First-principles data

* YMo4N5 (P4/mmm), neutral Mo vacancy, 30-atom cell, from the pure elements: PET-OMat-S (machine-learned potential) defect formation energy 0.9 eV